Calculated properties

At the HSE level, the (100) surface of tetragonal ScRhAu$_{2}$ (#139) (7.8-Å-thick slab) shows a computed electronic band gap of 0.00 eV.
At the HSE level, the (110) surface of tetragonal CrPd$_{4}$ (#87) (12.9-Å-thick slab) (remark: not the ground state) shows a computed electronic band gap of 0.00 eV.
According to r²SCAN, the (11-20) surface of Sc2N (P63mc) (6.4 Å film) has a computed electronic band gap of 0.00 eV.
According to HSE, rhombohedral La$_{4}$AgZn$_{2}$Al (#166) has a computed electronic band gap of 0.00 eV.
At the GGA-PBEsol level, the (100) surface of tetragonal WTi$_{3}$C$_{4}$ (#139) (6.4-Å-thick slab) shows a computed electronic band gap of 0.00 eV.
At the rSCAN level, A15 elemental tantalum shows a computed electronic band gap of 0.00 eV. Experimentally, Ta (phase not stated) has a band gap of 0 eV (a metal, no gap).
At the HISS level, the (100) surface of tetragonal YAu$_{2}$Ga$_{2}$ (#129) (10.6-Å-thick slab) shows a computed electronic band gap of 0.00 eV.
According to GGA-PBEsol, the (110) surface of cubic MgRhCuSn (#216) (8.9-Å-thick slab) has a computed electronic band gap of 0.00 eV.
According to BEEF-vdW, a (110) film of Ta5Nb4Pt (about 9 Å thick ({110} on the underlying cubic axes)) has a computed electronic band gap of 0.00 eV.
According to rev-vdW-DF2, a two-dimensional (2D) nanosheet of monoclinic ZrPtSe$_{2}$Te$_{2}$ (#8) (1 layer thick) has a computed electronic band gap of 0.15 eV.
According to HSEsol+SOC, a thin (100)-oriented layer of BaAg$_{3}$In (thickness ≈ 8 Å, Cu substituted for the outermost Ag) has a computed electronic band gap of 0.00 eV.
According to HISS+SOC, half-Heusler TiIrAs has a computed electronic band gap of 1.67 eV.
At the GGA-PBEsol level, the (101) surface of tetragonal MgTi (#129) (10.9-Å-thick slab) shows a computed electronic band gap of 0.00 eV.
At the HSE level, the (110) surface of tetragonal Sc$_{2}$FeAg (#123) (6.6-Å-thick slab) (remark: doubtful) shows a computed electronic band gap of 0.00 eV.
According to HSE06+D3(BJ), rhombohedral InBi$_{2}$Se$_{4}$ (#166) has a computed electronic band gap of 0.00 eV.
According to HSE, Li4SnO4 (Cmcm) has a computed electronic band gap of 4.45 eV.
According to r²SCAN, the (010) surface of monoclinic AgCuAl (#11) (6.6-Å-thick slab) has a computed electronic band gap of 0.00 eV.
At the v2-sregTM level, tetragonal Ca$_{3}$Y (#129) shows a computed electronic band gap of 0.00 eV.
At the HSE level, the (101) surface of tetragonal CaTaGe (#129) (14.3-Å-thick slab) shows a computed electronic band gap of 0.00 eV.
At the SOGGA level, CuSn2 (Fm-3m) shows a computed electronic band gap of 0.00 eV.
According to r²SCAN, the (100) surface of Cs2CuMnCl6 (I4/mmm) (10.8 Å film) (remark: doubtful: the gap is so narrow that the bands may be crossed or inverted) has a computed electronic band gap of 0.02 eV.
According to HSE, the (010) surface of orthorhombic Hf$_{3}$P (#63) (5.1-Å-thick slab) has a computed electronic band gap of 0.00 eV.
According to HSE, Sc4Ti2Zn7 (R3m) has a computed electronic band gap of 0.00 eV.
According to HSEsol, the (001) surface of monoclinic Zr$_{3}$CoBi (#11) (13.9-Å-thick slab) has a computed electronic band gap of 0.00 eV.